Relaxed structures from a DFT study of Cu on Ta's site at the 1/2⟨111⟩ 71° mixed dislocation in Ta (Im-3m)

They can include metastable forms and reference structures, such as a clean host or a free molecule. Learned potentials proposed many of the starting structures, and made any amorphous part.

The defect in the dipole's cell (CuTa413), relaxed in PBEsol with the first 231 atoms held:
414
Lattice="30.8487 0 -0.4737 1.2608 27.9065 0.4453 0 0 8.5265" pbc="T T T"
Ta 14.874 15.332 0.028
Ta 7.152 10.682 0.148
Ta 10.999 13.112 0.087
Ta 7.092 15.407 0.147
Ta 19.155 22.257 0.098
Ta 10.897 8.396 0.165
Ta 3.28 12.8 0.208
Ta 23.549 24.294 0.231
Ta 4.018 3.467 0.433
Ta 8.194 5.916 0.442
Ta 27.9 21.998 0.473
Ta 8.321 1.388 0.553
Ta 12.544 3.618 0.685
Ta 25.194 19.517 0.75
Ta 13.573 13.009 0.996
Ta 13.613 17.757 0.997
Ta 17.624 19.985 0.979
Ta 9.647 20.142 1.04
Ta 5.534 22.376 1.026
Ta 13.698 22.417 1.038
Ta 1.227 24.447 0.955
Ta 9.606 24.735 1.019
Ta 5.402 26.893 0.951
Ta 6.077 8.172 1.098
Ta 9.707 10.812 1.052
Ta 5.829 12.969 1.112
Ta 9.69 15.467 1.05
Ta 5.74 17.719 1.105
Ta 21.946 22.139 1.067
Ta 17.883 24.565 1.094
Ta 13.751 26.983 1.077
Ta 1.963 15.114 1.179
Ta 1.703 19.909 1.154
Ta 26.382 24.253 1.28
Ta 2.677 1.157 1.415
Ta 6.875 3.611 1.431
Ta 30.835 22.162 1.491
Ta 11.108 1.388 1.567
Ta 11.217 5.923 1.664
Ta 31.465 17.425 1.678
Ta 27.564 19.526 1.82
Ta 8.526 8.387 1.937
Ta 16.213 17.662 1.913
Ta 20.225 19.872 1.871
Ta 4.061 24.584 1.924
Ta 8.203 26.988 1.936
Ta 12.26 10.707 1.957
Ta 8.401 13.1 2.016
Ta 12.291 15.434 1.957
Ta 8.356 17.796 2.011
Ta 4.319 20.026 2.043
Ta 12.322 20.127 1.968
Ta 16.417 22.349 1.992
Ta 8.263 22.433 1.974
Ta 12.353 24.729 1.994
Ta 4.626 10.489 2.079
Ta 4.515 15.278 2.082
Ta 24.877 21.99 2.094
Ta 20.705 24.43 2.068
Ta 16.543 26.885 2.065
Ta 5.258 5.752 2.266
Ta 29.218 24.302 2.327
Ta 5.515 1.293 2.397
Ta 9.711 3.66 2.478
Ta 13.907 1.295 2.568
Ta 22.75 19.713 2.738
Ta 30.013 19.743 2.659
Ta 2.568 26.757 2.815
Ta 10.998 13.112 2.929
Ta 14.874 15.332 2.871
Ta 10.988 17.809 2.925
Ta 14.983 20.069 2.899
Ta 2.786 22.284 2.927
Ta 19.155 22.257 2.94
Ta 10.982 22.448 2.926
Ta 6.848 24.683 2.892
Ta 10.978 27.022 2.926
Ta 10.897 8.396 3.007
Ta 7.152 10.682 2.99
Ta 7.092 15.407 2.989
Ta 3.157 17.596 3.046
Ta 6.974 20.103 2.959
Ta 15.106 24.668 2.965
Ta 3.28 12.8 3.051
Ta 23.549 24.294 3.073
Ta 4.018 3.467 3.275
Ta 8.194 5.916 3.284
Ta 27.9 21.998 3.315
Ta 8.321 1.388 3.396
Ta 12.544 3.618 3.527
Ta 25.193 19.517 3.592
Ta 13.573 13.009 3.838
Ta 13.613 17.757 3.839
Ta 17.624 19.985 3.821
Ta 1.227 24.447 3.798
Ta 5.402 26.893 3.793
Ta 6.078 8.172 3.94
Ta 9.707 10.812 3.894
Ta 9.69 15.466 3.893
Ta 5.74 17.719 3.947
Ta 9.647 20.142 3.882
Ta 21.946 22.139 3.909
Ta 5.534 22.376 3.869
Ta 13.698 22.417 3.88
Ta 17.883 24.565 3.937
Ta 9.606 24.735 3.861
Ta 13.751 26.983 3.919
Ta 5.829 12.969 3.954
Ta 1.963 15.114 4.021
Ta 1.703 19.909 3.996
Ta 26.382 24.253 4.122
Ta 2.677 1.157 4.257
Ta 6.875 3.611 4.273
Ta 30.835 22.162 4.333
Ta 11.108 1.388 4.409
Ta 11.216 5.923 4.506
Ta 31.465 17.425 4.52
Ta 27.564 19.526 4.662
Ta 20.225 19.872 4.714
Ta 8.527 8.387 4.779
Ta 12.26 10.707 4.799
Ta 12.291 15.434 4.799
Ta 16.213 17.662 4.755
Ta 12.322 20.127 4.81
Ta 16.417 22.349 4.834
Ta 8.263 22.433 4.816
Ta 4.061 24.584 4.767
Ta 12.353 24.729 4.836
Ta 8.203 26.988 4.778
Ta 4.626 10.489 4.921
Ta 8.401 13.1 4.858
Ta 4.515 15.278 4.924
Ta 8.356 17.796 4.853
Ta 4.319 20.026 4.885
Ta 24.877 21.99 4.937
Ta 20.705 24.43 4.911
Ta 16.543 26.885 4.907
Ta 5.258 5.752 5.108
Ta 5.515 1.293 5.239
Ta 29.218 24.302 5.169
Ta 9.711 3.66 5.32
Ta 13.907 1.295 5.41
Ta 30.013 19.743 5.501
Ta 22.75 19.713 5.581
Ta 14.874 15.332 5.713
Ta 14.984 20.069 5.741
Ta 6.848 24.683 5.734
Ta 2.568 26.757 5.657
Ta 10.897 8.396 5.849
Ta 7.152 10.682 5.833
Ta 10.999 13.113 5.771
Ta 7.092 15.407 5.831
Ta 10.988 17.809 5.767
Ta 6.974 20.103 5.801
Ta 2.786 22.284 5.769
Ta 19.155 22.257 5.782
Ta 10.982 22.448 5.768
Ta 15.106 24.668 5.807
Ta 10.978 27.022 5.768
Ta 3.28 12.8 5.893
Ta 3.157 17.596 5.889
Ta 23.549 24.295 5.915
Ta 4.018 3.467 6.117
Ta 8.194 5.916 6.127
Ta 8.321 1.388 6.238
Ta 27.899 21.998 6.158
Ta 12.544 3.618 6.369
Ta 25.194 19.517 6.434
Ta 1.227 24.447 6.64
Ta 5.402 26.893 6.635
Ta 9.707 10.812 6.736
Ta 13.573 13.009 6.68
Ta 9.69 15.467 6.735
Ta 13.613 17.757 6.681
Ta 17.624 19.985 6.663
Ta 9.647 20.142 6.724
Ta 5.534 22.376 6.711
Ta 13.698 22.417 6.722
Ta 9.606 24.735 6.703
Ta 6.077 8.172 6.782
Ta 5.829 12.969 6.796
Ta 5.74 17.719 6.789
Ta 1.703 19.909 6.838
Ta 21.946 22.139 6.751
Ta 17.883 24.565 6.779
Ta 13.751 26.983 6.761
Ta 1.963 15.114 6.864
Ta 26.382 24.253 6.964
Ta 2.677 1.157 7.099
Ta 6.875 3.611 7.115
Ta 30.835 22.162 7.175
Ta 11.108 1.388 7.251
Ta 11.217 5.923 7.347
Ta 31.465 17.425 7.362
Ta 27.564 19.526 7.504
Ta 8.527 8.387 7.621
Ta 12.26 10.707 7.641
Ta 12.291 15.434 7.642
Ta 16.213 17.662 7.598
Ta 20.225 19.872 7.555
Ta 4.061 24.584 7.609
Ta 8.203 26.988 7.62
Ta 8.401 13.1 7.7
Ta 8.356 17.796 7.695
Ta 4.319 20.026 7.727
Ta 12.322 20.127 7.653
Ta 16.417 22.349 7.676
Ta 8.263 22.433 7.659
Ta 12.353 24.729 7.678
Ta 16.543 26.885 7.75
Ta 4.626 10.49 7.763
Ta 4.515 15.278 7.767
Ta 24.877 21.99 7.778
Ta 20.705 24.43 7.752
Ta 5.258 5.752 7.95
Ta 29.218 24.303 8.01
Ta 5.515 1.293 8.081
Ta 9.712 3.66 8.162
Ta 13.907 1.295 8.252
Ta 30.014 19.743 8.343
Ta 22.751 19.713 8.422
Ta 2.568 26.757 8.5
Ta 10.988 17.809 8.61
Ta 6.974 20.103 8.643
Ta 14.983 20.069 8.584
Ta 2.786 22.284 8.612
Ta 10.982 22.448 8.611
Ta 6.848 24.683 8.577
Ta 15.106 24.668 8.65
Ta 10.978 27.022 8.611
Ta 3.157 17.596 8.731
Ta 22.346 0.933 -0.165
Ta 18.215 3.352 -0.181
Ta 30.348 10.193 -0.194
Ta 30.262 14.941 -0.199
Ta 26.485 3.176 -0.097
Ta 22.406 5.512 -0.125
Ta 30.55 5.538 -0.117
Ta 26.427 7.773 -0.13
Ta 18.469 7.929 -0.055
Ta 22.488 10.14 -0.083
Ta 26.401 12.447 -0.13
Ta 22.521 14.897 -0.085
Ta 30.69 1.022 -0.036
Ta 14.782 10.53 0.033
Ta 18.663 12.705 -0.027
Ta 3.538 8.005 0.231
Ta 19.363 26.752 0.202
Ta 27.772 26.526 0.361
Ta 16.733 1.162 0.709
Ta 25.111 0.896 0.832
Ta 20.989 3.242 0.782
Ta 25.102 5.48 0.828
Ta 16.947 5.657 0.82
Ta 29.119 7.81 0.788
Ta 25.096 10.088 0.828
Ta 28.996 12.498 0.767
Ta 25.091 14.794 0.83
Ta 28.94 17.229 0.766
Ta 29.24 3.236 0.865
Ta 21.13 7.846 0.86
Ta 17.317 10.373 0.938
Ta 21.219 12.58 0.879
Ta 17.432 15.196 0.941
Ta 21.31 17.378 0.882
Ta 13.342 8.197 1.02
Ta 2.086 10.318 1.183
Ta 22.187 26.617 1.189
Ta 2.457 5.63 1.301
Ta 30.577 26.621 1.362
Ta 19.553 1.031 1.689
Ta 15.394 3.483 1.69
Ta 27.722 10.111 1.747
Ta 27.687 14.804 1.741
Ta 27.885 0.931 1.822
Ta 23.745 3.2 1.767
Ta 27.812 5.484 1.785
Ta 19.689 5.577 1.769
Ta 23.773 7.785 1.807
Ta 23.807 12.462 1.803
Ta 19.973 15.049 1.849
Ta 23.832 17.201 1.799
Ta 15.874 8.04 1.886
Ta 19.894 10.238 1.85
Ta 16.121 12.858 1.908
Ta 0.724 12.633 2.147
Ta 0.923 7.888 2.184
Ta 24.985 26.527 2.19
Ta 1.18 3.331 2.306
Ta 30.347 10.19 2.649
Ta 30.261 14.943 2.645
Ta 22.344 0.937 2.678
Ta 26.481 3.187 2.742
Ta 18.22 3.352 2.662
Ta 22.396 5.492 2.711
Ta 30.55 5.541 2.727
Ta 14.152 5.774 2.692
Ta 26.453 7.774 2.705
Ta 26.398 12.438 2.708
Ta 26.385 17.098 2.705
Ta 30.688 1.022 2.806
Ta 18.482 7.93 2.785
Ta 22.478 10.159 2.752
Ta 18.665 12.707 2.816
Ta 22.519 14.895 2.759
Ta 18.781 17.537 2.821
Ta 14.783 10.53 2.875
Ta 19.365 26.754 3.046
Ta 3.538 8.005 3.076
Ta 27.773 26.527 3.205
Ta 16.734 1.164 3.552
Ta 21.001 3.26 3.639
Ta 29.102 7.811 3.644
Ta 28.997 12.5 3.609
Ta 28.939 17.23 3.608
Ta 25.112 0.896 3.673
Ta 29.239 3.236 3.707
Ta 25.101 5.488 3.675
Ta 16.949 5.657 3.662
Ta 21.136 7.845 3.706
Ta 25.091 10.082 3.675
Ta 21.225 12.568 3.731
Ta 25.092 14.793 3.67
Ta 21.311 17.377 3.725
Ta 17.317 10.371 3.78
Ta 17.434 15.196 3.783
Ta 13.342 8.198 3.86
Ta 2.083 10.318 4.024
Ta 22.187 26.62 4.031
Ta 2.455 5.63 4.144
Ta 30.578 26.622 4.203
Ta 19.555 1.032 4.529
Ta 15.393 3.483 4.531
Ta 23.74 3.204 4.604
Ta 27.815 5.489 4.623
Ta 19.696 5.575 4.608
Cu 23.777 7.789 4.635
Ta 27.72 10.109 4.585
Ta 23.801 12.464 4.64
Ta 27.688 14.807 4.585
Ta 23.832 17.202 4.641
Ta 27.886 0.931 4.667
Ta 15.873 8.04 4.732
Ta 19.895 10.243 4.686
Ta 16.12 12.86 4.749
Ta 19.976 15.043 4.689
Ta 0.919 7.888 5.025
Ta 0.726 12.634 4.989
Ta 24.985 26.527 5.032
Ta 1.181 3.331 5.147
Ta 22.346 0.934 5.521
Ta 18.219 3.354 5.503
Ta 14.153 5.773 5.533
Ta 30.347 10.193 5.491
Ta 26.393 12.432 5.542
Ta 30.261 14.941 5.486
Ta 26.384 17.098 5.547
Ta 30.689 1.023 5.648
Ta 26.475 3.194 5.573
Ta 22.406 5.517 5.556
Ta 30.55 5.538 5.568
Ta 26.427 7.773 5.552
Ta 18.488 7.93 5.614
Ta 22.491 10.136 5.596
Ta 22.521 14.896 5.601
Ta 14.784 10.531 5.718
Ta 18.662 12.707 5.657
Ta 18.781 17.537 5.663
Ta 3.539 8.004 5.918
Ta 19.363 26.752 5.889
Ta 27.771 26.528 6.046
Ta 16.735 1.163 6.394
Ta 25.114 0.899 6.515
Ta 29.237 3.235 6.548
Ta 20.995 3.253 6.47
Ta 25.111 5.463 6.52
Ta 16.948 5.659 6.503
Ta 21.106 7.847 6.549
Ta 29.108 7.812 6.475
Ta 25.105 10.105 6.518
Ta 28.993 12.501 6.45
Ta 25.094 14.792 6.512
Ta 28.939 17.228 6.45
Ta 17.317 10.368 6.622
Ta 21.221 12.575 6.567
Ta 17.433 15.198 6.623
Ta 21.31 17.376 6.566
Ta 13.344 8.198 6.703
Ta 2.084 10.317 6.866
Ta 22.186 26.62 6.872
Ta 2.456 5.631 6.985
Ta 30.576 26.624 7.045
Ta 19.556 1.034 7.375
Ta 23.735 3.201 7.44
Ta 15.393 3.483 7.373
Ta 19.695 5.568 7.445
Ta 27.721 10.106 7.422
Ta 27.689 14.811 7.425
Ta 27.888 0.928 7.507
Ta 27.816 5.492 7.461
Ta 23.772 7.786 7.454
Ta 19.893 10.245 7.524
Ta 23.797 12.464 7.479
Ta 19.976 15.042 7.533
Ta 23.832 17.201 7.484
Ta 15.871 8.04 7.571
Ta 16.122 12.858 7.592
Ta 0.725 12.633 7.831
Ta 0.917 7.888 7.87
Ta 24.985 26.527 7.874
Ta 1.18 3.332 7.989
Ta 14.15 5.772 8.376
Ta 26.386 17.098 8.39
Ta 18.781 17.537 8.505
